Simulation summary

With DD-PBE0 on HSE06 geometries, we obtain for interstitial Ti in diamond cubic Si [Fd-3m] (charge +1, spin 3/2, about Td symmetry, nucleus: Si with 4 Si at 2.36 Å, 8.06 Å from the atom with the most spin, mean of 24 alike) a Voronoi atomic spin population ρ of 0.003 electrons. Calculations on an O atom (neighbours Ga at 1.86 Å (which has 4 O), Zn at 2.01 Å (4 O), In at 2.11 Å (6 O)) in amorphous In-Ga-Zn oxide (In:Ga:Zn = 2:2:1) (defect-free, quenched sample 2, 1 eV broadening, energy scale calibrated to ZnO's measured peak) with r2SCAN with half a core hole (remark: not checked against measurements; a learned potential made the glass) yield a σ_peak (O K-edge absorption, 1st of 2 peaks) of 1.10 Mb and a cross section at the 2nd of 2 maxima in the O K-edge NEXAFS of 0.95 Mb. With r2SCAN+rVV10, we obtain for zinc-blende Al0.75Sc0.25N doped with 12.5% Be on the cation sublattice and compensated by 4.17% vacancies on the N sublattice (fully relaxed, single Al30Sc12Be6N46 SQS) (remark: not checked against measurements) an a-axis length of 4.462 Å. Calculations on HF adsorption on GaN(10-10) bearing Ga–NH2 and N–H terminations, one per top atom (non-dissociative adsorption, θ = 1.01 nm⁻²) with RPBE-D3//r2SCAN+rVV10 (remark: not checked against measurements; at best metastable, as a reacted form is lower in r2SCAN+rVV10) yield an adsorption energy (negative if bound) of -0.55 eV. Calculations on the breakup of free SiCl(SH)⁺ into the SH⁺ fragment ion and its neutral partner SiCl with ωB97M-V//ωB97X-D3(BJ) (remark: not checked against measurements) yield a 0 K dissociation energy of 4.99 eV. With HSE06 + Boltzmann transport with a constant mean free path, we obtain for SrBi3 [Pm-3m] (r2SCAN structure) (remark: not checked against measurements; without dispersion, so weakly bound layers or chains may lie too far apart) a three-axis average of the transverse orbital MR at a field-mean free path product of 100 T nm of 1.6 %, a three-axis average of the transverse orbital MR at a field-mean free path product of 1000 T nm of 40 %, an orbital magnetoresistance with field parallel to current (average of three axes, B times mean free path = 100 T nm) of 0.70 % and an orbital magnetoresistance with field parallel to current (average of three axes, B times mean free path = 1000 T nm) of 12 %. With r2SCAN with a full core hole, we obtain for an O atom (neighbours Ga at 1.82 Å (which has 4 O), In at 2.02 Å (6 O), Zn at 2.06 Å (5 O)) in amorphous InGaZnO4 cooled from the melt at 270 K/ps (pristine structure from quench run 3, 1 eV line broadening, absolute energy scale set by the measured peak of ZnO) (remark: such values missed their lab check; a learned potential made the glass) an O K-edge absorption threshold (taken at a cross-section of 0.25 Mb) of 531.76 eV, a centroid energy of the O K-edge absorption spectrum between 528 and 548 eV of 538.54 eV, a photon energy of the 1st of 4 absorption maxima at the oxygen K edge of 533.2 eV, an O K-edge NEXAFS peak energy (2nd peak out of 4) of 535.1 eV, an energy of the 3rd of 4 absorption maxima at the oxygen K edge of 539.7 eV and an O K-edge NEXAFS peak position (4th of 4) of 545.5 eV. With transition-state theory on rev-vdW-DF2//r2SCAN+rVV10, we obtain for the reaction N-H* + MoO2Br2 → N-MoO2Br* + HBr on NH2/NH-terminated amorphous Si3N4 (4.3 NH2/nm², 4.3 NH/nm²) (1.16 nm² supercell, gas pressure 10 Pa) (remark: this method missed its lab check on sticking probabilities; its edge-sharing tetrahedra may be unusually reactive; one patch of a glass that a learned potential made; the adsorbed by-product has given its proton to another atom; the slab has a lower form; with estimated vibrations) a log10 of the net turnover frequency in s⁻¹ at 150 °C, neglecting competing reactions of 2.4, a log10 of the net turnover frequency in s⁻¹ at 250 °C, neglecting competing reactions of 2.9, a log10 of the net turnover frequency in s⁻¹ at 350 °C, neglecting competing reactions of 2.7 and a log10 of the net turnover frequency in s⁻¹ at 450 °C, neglecting competing reactions of 2.5. Calculations on a surface Si atom (bonded to H, 3 Co and 3 Si; level with the adsorbate-free surface's top heavy atom) beside reacted SiH3(NMe2) (split into C2H8NSi (on Co and Si) and H (on Co and Si)) on CoSi2(111) (bare, Si-Co-Si termination) (θ = 0.91 nm⁻²) with r2SCAN+rVV10 (remark: other products may be lower) yield a silicon–hydrogen bond length of 1.71 Å, a d_min(Si–Co) of 2.20 Å, a maximum bond distance r_max(Si–Co) of 2.24 Å, a smallest bonded Si–Si distance of 2.59 Å and a Si-Si bond length (max) of 2.61 Å. With DFT (r2SCAN), we obtain for interstitial H in amorphous In-Ga-Zn oxide (In:Ga:Zn = 3:2:1) (174-atom sample no. 8, Fermi level at the conduction band minimum, against ½H2) (remark: a learned potential made the glass; the activation energy is too high, to judge by measurements) an E_form,min + E_mig (long-range), charge +1 of -0.04 eV. With DFT (r2SCAN), we obtain for the L12 Al3Sc(111) / 2 atomic planes of rock-salt TiN(001) / L12 Al3Sc(111) junction (stacked bottom to top, 3:10:3 surface unit cells, max. strain 2.3%, parallel close-packed directions, aligned electrodes) (remark: an idealized interface) a vertical distance between the facing atomic planes of TiN and the Al3Sc below it of 2.58 Å, a minimum Al–N separation across the lower Al3Sc/TiN interface of 2.12 Å, a minimum Al–Ti separation across the lower Al3Sc/TiN interface of 2.78 Å, a minimum Sc–N separation across the lower Al3Sc/TiN interface of 2.38 Å and a minimum Sc–Ti separation across the lower Al3Sc/TiN interface of 3.04 Å. Calculations on Ge on In's site at the I1 stacking fault on (0001) in InN [P63mc] (charge +1) with PBEsol on r2SCAN geometries (remark: not checked against measurements) yield a dopant segregation energy at the site closest to the fault plane, taken from the side of the polar fault with the lower dopant energy, negative values meaning segregation is favored of 0.030 eV and a dopant segregation energy at the most favorable site near the fault, taken from the side of the polar fault with the lower dopant energy, negative values meaning segregation is favored of 0.004 eV. With DD-r2SCAN, we obtain for tellurium on the oxygen site in alpha-quartz SiO2 [#154] (ground-state structure at each charge state q) (remark: the supercell may bias an open shell's anisotropy; not checked against measurements) a P_min (q = +1, EF at VBM), lowest principal value of the elastic dipole tensor Pij (P > 0 for expansion) of 3.3 eV, an intermediate principal component of the defect elastic dipole in charge state +1, Fermi energy at the valence-band maximum, positive for a defect that expands the host of 6.5 eV and an elastic dipole tensor, max. principal value (q = +1, EF at VBM, > 0 for expansion) of 16.1 eV. With rev-vdW-DF2, we obtain for the CH2CH* + O* → C2H2* + OH* step on the (211) surface of Rh (remark: not checked against measurements) an energy change of the surface reaction, each species adsorbed on its own of -0.60 eV. Calculations on ZnEt2 adsorbed on hydroxylated bixbyite Y2O3(111), with 3.1 bridging OH per nm² (non-dissociative adsorption, θ = 0.52 nm⁻²) with RPBE-D3//r2SCAN+rVV10 (remark: not checked against measurements) yield an adsorption energy (negative if bound) of -1.03 eV. With ωB97X-D3(BJ), we obtain for gaseous MgH(NH2)⁺ (doublet, cation of: amidohydridomagnesium) a center–ligand internuclear distance R(Mg–H) of 1.654 Å, a distance between Mg and N of 2.121 Å and a ∠H–Mg–N of 180 degrees. With r2SCAN+rVV10, we obtain for polar orthorhombic (Pca21) HfO2 with Ti on 6.25% of the cation sites (clamped to the polar phase's (001) plane at +3% biaxial strain, in its own lowest orientation, one quasi-random Hf30Ti2O64 cell) (remark: not checked against measurements) an E − E(monoclinic film) of 83.8 meV per formula unit. With r2SCAN+rVV10//rev-vdW-DF2, we obtain for Al(dmap)(CH3)2 adsorbed on Al-terminated θ-CuAl2(001) precovered with 10.9 O per nm² (1.83 nm² cell, dmap: 1-dimethylamino-2-propoxide) (remark: the same calculation in rev-vdW-DF2 missed its lab check on clean surfaces; the surface itself rearranges; the layer rearranges into a lower form than its reference) an adsorption energy E_ads (negative = bound) of -3.13 eV and a ΔE_ads relative to the clean surface (positive = weaker adsorption) of -1.34 eV. Calculations on one impact of a neutral 25 eV H atom on bare Ru(0001) (incident along the normal, aimed at a point 0.1 Å from the highest Ru atom, on a line that passes 0.10 Å from Ru at the top and 1.48 Å from Ru 2.0 Å below the top, slab at 0 K, at the moment of the greatest force on the projectile) with r2SCAN+rVV10 on r2SCAN geometries (remark: not checked against measurements; the pseudopotentials make the closest collision's repulsion too high; one trajectory, not a mean; leaves out the loss to the electrons, which may be larger) yield a potential energy with respect to the substrate at rest and the projectile at infinite separation of 24.66 eV. Calculations on ruthenium at an interstitial site in sapphire (Al2O3) (net magnetization 2 μB (q = +4), 1 μB (q = +3)) with r2SCAN + one-dimensional multiphonon theory with HSE06 coupling (remark: the same atoms are lower as another defect; it has rearranged away from the named sites; an unsure charge correction; the repulsion is overstated; such values missed their lab check badly, and real capture can be far faster) yield a hole capture cross-section σp at 300 K via direct multiphonon emission, defect charge q = +3 before capture of 3.8e-23 cm². With scalar-relativistic MP2, we obtain for an isolated pair of neutral H and Si atoms (lowest electronic state found, relative to the separate atoms) (remark: not checked against measurements) an energy relative to the separated atoms at R = 0.25 Å of 233.4 eV, an energy relative to the separated atoms at R = 0.3 Å of 163.1 eV, an energy relative to the separated atoms at R = 0.35 Å of 120.2 eV, an energy relative to the separated atoms at R = 0.4 Å of 91.99 eV, an energy relative to the separated atoms at R = 0.45 Å of 71.93 eV and an energy relative to the separated atoms at R = 0.5 Å of 56.81 eV. With PBEsol ΔSCF on HSE06 geometries, we obtain for a Hf atom (bonded to 6 O at 1.92 to 2.63 Å; 1.7 Å into the amorphous HfO2 from the interface) in a stack of all-amorphous HfO2-on-SiO2 stack (remark: atoms' shifts narrowly missed their lab check; one small model of the interface; the frozen core made Hf's shifts 21% too large in test molecules) a Hf 4f binding energy shift relative to the average inside the amorphous HfO2 of 0.17 eV, an initial-state Hf 4f CLS (vs. a-HfO2 interior average) of 0.03 eV and a core-hole screening contribution to the Hf 4f shift with respect to the average line in the interior of the amorphous HfO2 of 0.14 eV. Calculations on an O atom (bonded to 2 In and 1 Ga at 1.95 to 2.27 Å) in amorphous InGaO_x (In/Ga = 1/2) (sample 1, generated by quenching, no defect introduced) with DFT (r2SCAN) (remark: such values missed their lab check; a learned potential made the glass) yield a ¹⁷O quadrupole coupling constant (C_Q) of 5.22 MHz and a quadrupole asymmetry parameter η of 0.56. With PBE0-D3(BJ)//ωB97X-D3(BJ), we obtain for the gas-phase dissociation MoCl(PMe3)2 → MoCl(PMe3) + PMe3 (remark: not checked against measurements) a bond dissociation energy D_0 of 1.00 eV.